Computed values

Formula	Space group	System	Method	Remark	Result
amorphous InGaZnO4 (cooled at 270 K/ps)	-	O atom (bonded to 1 In, 1 Ga and 2 Zn; 4.00 Å from the defect) at interstitial H (charge -1; as a hydroxyl; nearest metals Zn at 2.2 Å, Zn at 2.3 Å, In at 2.5 Å, In at 2.6 Å and In at 2.7 Å)	LAK on r²SCAN geometries	such values missed their lab check; a learned potential made the glass; metals trap two of the electrons, and in HSE06 such forms are almost never as stable as charge +1; includes a lasting rearrangement of the glass	nuclear quadrupole coupling constant C_Q of ¹⁷O 2.03 MHz
the reaction AlClI* → AlCl* + I* on Al-terminated γ-TiAl(110)	-	-	rev-vdW-DF2	this method puts whole depositions too far uphill	reaction energy with each species adsorbed separately 0.16 eV
dissociation of an isolated TaFCl₃ molecule into TaCl₃ and F⁻ upon capture of a free electron	-	-	r²SCAN-D4//ωB97X-D3(BJ)	not checked against measurements; a ground state's spin is unsure	thermochemical threshold at 0 K 2.68 eV
amorphous In-Ga-Zn-O (In:Ga:Zn = 1:3:6)	-	O atom (bonded to 1 Ga and 3 Zn at 1.86 to 2.23 Å), pristine, quenched model 1	r²SCAN with semicore states	such values missed their lab check; a learned potential made the glass	nuclear quadrupole coupling constant C_Q of ¹⁷O -3.17 MHz
AlSb	F-43m	interstitial Ti, in the growth that favours it most, with chemical potentials relative to the elements of -0.97 eV for Ti	r²SCAN+rVV10 with HSE06 band edges	a lower state may be missing; the defect may not keep this charge in a larger cell; an unsure finite-size correction; not checked against measurements	formation energy E_f of the defect with charge +3 for a Fermi level at the top of the valence band 1.25 eV
TiI₄* → TiI₃* + I* on the Al-terminated Al₃Ti(110) surface	-	-	optB88-vdW//rev-vdW-DF2	this method puts whole depositions too far uphill	reaction energy with each species adsorbed separately -0.08 eV
amorphous gallium-zinc oxide (2:1 Ga:Zn)	-	O atom (bonded to 3 Ga at 1.82 to 2.06 Å), pristine, quenched model 1	DFT (r2SCAN)	such values missed their lab check; a learned potential made the glass	nuclear quadrupole coupling constant C_Q of ¹⁷O 5.35 MHz; quadrupolar asymmetry 0.67
vacancy-compensated Gd-doped Pca2₁ HfO₂, Gd on 12.5% of cation sites and vacancies on 3.12% of O sites	-	(111) layer strained biaxially by +2%, random alloy modelled by a single Hf₂₈Gd₄O₆₂ SQS, no domain walls, long axis as 1 and polarization direction as 3, fluorite taken as the nonpolar reference	DFT-LDA	not checked against measurements; the polar phase is strongly distorted	elastic stiffness C44 68 GPa; elastic stiffness C55 57 GPa; elastic stiffness C66 82 GPa
an antiparallel bilayer of PtSe2 on SnS2 sliding from AbC AcB to AbC BaC stacking	-	sites lettered from the bottom, anions in capitals, strained to a common lattice	rev-vdW-DF2	not checked against measurements	lattice parameter 3.695 angstrom; change in the potential step ΔV = V(vacuum above) − V(vacuum below) -227.6 mV; switchable 2D polarization (half the absolute change in out-of-plane dipole moment per unit area) 1.008 pC/m
the (112)[1-10] symmetric tilt grain boundary in rutile SnO2	-	-	DFT (r2SCAN)	-	smallest O-O interatomic spacing 2.39 angstrom; shortest O–Sn separation 1.95 angstrom; smallest Sn-Sn interatomic spacing 3.09 angstrom
O interstitial in 1:2:1 (In:Ga:Zn) amorphous In-Ga-Zn oxide	-	at a site where it rests at charge 0 as a peroxide ion, with O bonded to Ga at 1.91 Å, Zn at 1.94 Å, and O bonded to Ga at 1.87 Å	DFT (r2SCAN)	a learned potential made the glass; not checked against measurements, and a related check on crystals missed; the RPA puts such levels lower in energy; one site in one model	E_CBM - E(2−/0) 0.97 eV
the reaction Si3H8* + Br* → SiH3SiH2SiH2* + HBr* on Si-terminated C54-TiSi2(111)	-	-	harmonic transition-state theory on r²SCAN+rVV10//rev-vdW-DF2	the same calculation in rev-vdW-DF2 missed its lab check on barriers	log10 k_fwd (s⁻¹ per site, unit coverages) at 200 °C 0.0; log10 k_fwd (s⁻¹ per site, unit coverages) at 300 °C 2.3; log10 k_fwd (s⁻¹ per site, unit coverages) at 400 °C 4.0; base-10 logarithm of the per-site reverse rate constant in s⁻¹ at 300 °C and unit coverages 8.7
silicon	Fd3̄m	under (001)[100] shear, all other stress components relaxed	DFT (r2SCAN)	-	Si–Si distance for the most elongated Si–Si neighbor pair under 17.5% shear strain 2.422 angstrom; Si–Si distance for the most elongated Si–Si neighbor pair under 21% shear strain 2.430 angstrom
clean Ru(0001) surface	-	Br atom (bonded to 3 Ru of the surface) of reacted HBr (split into Br (on Ru) and H (on Ru)), surface coverage 0.99 nm⁻²	r²SCAN ΔSCF on r²SCAN+rVV10 geometries	other products may be lower	Br 3d5/2 binding energy (referenced to the Fermi level, calibrated to one measured line) 69.30 eV
the first transition state in the aqueous cleavage of the Si-N bond of Si(NH2)2F-NHSiH3 (a cluster model of silicon nitride) by acid hydrolysis with H3O⁺	-	2 further explicit waters, etchant at 1 mol/L, associative path; at this point: Si-O forms	ωB97M-V/SMD//B3LYP-D4	-	WBI of the Si–N bond to the leaving group 0.83; charge of the central Si in Knizia's intrinsic atomic orbital scheme 1.90 e; leaving-nitrogen IAO charge -1.20 e; Si-O Wiberg bond order (forming bond) 0.05
cleavage of the B–O bond of [B(OH)F₂-OSiH₃]⁻ (a cluster model for borosilicate glass) by HF₂⁻ in water	-	3 further explicit waters, etchant at 1 mol/L, an alternative to the lowest path found, dissociative path	r²SCAN-D4/SMD//B3LYP-D4	this method missed its lab check; continuum solvation is poor at so high a charge	largest free energy barrier at 25 °C measured from the reactants or any preceding minimum 83.7 kJ mol⁻¹
a shorted capacitor of polar (Pca21) Hf0.5Zr0.5O2 (111) between Ru(0001) electrodes	-	6 cation planes thick, ordered alloy, hcp Ru strained to fit the film, abrupt single-domain model, polarization counted from cubic fluorite, polarized from bottom to top, with one added H atom just under cation plane 3 from the bottom (by its place in the cubic fluorite), one per 45 Å², neutral cell, planes counted from the interface that the polarization points away from	r²SCAN+rVV10	not checked against measurements	polar cation–anion offset (out of plane, cation plane no. 1) 0.09 angstrom; polar cation–anion offset (out of plane, cation plane no. 2) 0.12 angstrom; polar cation–anion offset (out of plane, cation plane no. 3) 0.23 angstrom; polar cation–anion offset (out of plane, cation plane no. 4) 0.22 angstrom; polar cation–anion offset (out of plane, cation plane no. 5) 0.22 angstrom; polar cation–anion offset (out of plane, cation plane no. 6) 0.28 angstrom
orthorhombic Hf₀.₅Zr₀.₅O₂ sandwiched between two TiN(111) electrodes with 5.6 extra O/nm²	-	Hf atom (bonded to 7 O at 2.05 to 2.82 Å; 3.0 Å into the orthorhombic Hf0.5Zr0.5O2 from the electrode's outer plane that the polarization points towards) in a stack	DFT (r2SCAN)	one small model of the interface; the oxide has a head-to-head domain wall	Bader partial charge q of hafnium (ground state) 2.52 e; increase in electron population on the core-hole atom from states within about 1 eV of the Fermi energy 0.67
baddeleyite-type hafnia	-	titanium replacing hafnium (Ti_Hf), charge -1, spin 1/2, about C1 symmetry, nucleus: Ti with 7 O at 2.03 to 2.32 Å, part of the defect and with the most spin	PBEsol on HSE06 geometries	transition-metal guests' couplings missed their lab check; the orbital term is left out, and may be large	anisotropic HFCC b(⁴⁷Ti) in A∥ = A_iso + 2b 14.6 MHz
one Cu atom on free-standing pristine graphene, at 2% biaxial tension	-	-	rev-vdW-DF2 on r²SCAN+rVV10 geometries	not checked against measurements	trans-sheet penetration energy barrier measured from the as-landed position 8.18 eV
Zr–I pair (neutral atoms, isolated)	-	lowest electronic state found, unrestricted calculation	scalar-relativistic r²SCAN	spin-contaminated, so the true ground state's may differ	number of unpaired electrons (n_α − n_β) at r = 1.8 Å 1; number of unpaired electrons (n_α − n_β) at r = 2 Å 1; number of unpaired electrons (n_α − n_β) at r = 2.2 Å 1
(101) surface of α-cristobalite SiO₂ with a single-silanol density of 4.9 nm⁻²	-	surface O atom (bonded to H and Si, and to Hf of the adsorbate; donating an H bond to O; level with the adsorbate-free surface's top heavy atom) beside the adsorbed product of the step Hf-O-H* + TiCl4 → Hf-O-TiCl3* + HCl (earlier: HfCl4 binds at O-H and loses Cl as HCl, then H2O replaces the grafted group's Cl with OH, releasing HCl (three times)), surface coverage 0.61 nm⁻²	HSE06 ΔSCF on r²SCAN+rVV10 geometries	its lab check passed, but had no case like this; the product may have lower forms	oxygen 1s ionisation energy referred to the adsorbate-free surface's vacuum level after calibration against a single measured line 539.87 eV; O 1s BE shift from the substrate signal 1.92 eV
w-CoO(0001) with a bridging OH density of 5.7 × 10¹⁴ cm⁻² (Co native oxide model)	-	reaction Ru(EtCp)2 → C14H17Ru* + H* (by C-H scission; Ru(EtCp)2 = bis(ethylcyclopentadienyl)ruthenium) at a full inhibitor layer of aniline (bound by aniline + OH* → C6H6N* + H2O; 3.6 per nm²), 1.40 nm² surface unit cell	optB88-vdW//r²SCAN+rVV10	not checked against measurements; an unconfirmed saddle; this method nearly closes the oxide's gap	ΔE‡ relative to the separated reactants 0.77 eV; activation barrier from the adsorbed state 1.73 eV; transition-state energy difference between the inhibited and uninhibited surfaces (inhibited − uninhibited, each at its best site) 0.80 eV
N–Ne pair (neutral atoms, isolated)	-	lowest electronic state found, unrestricted calculation	scalar-relativistic CCSD(T)	unlike r2SCAN's	number of unpaired electrons (n_α − n_β) at r = 0.7 Å 3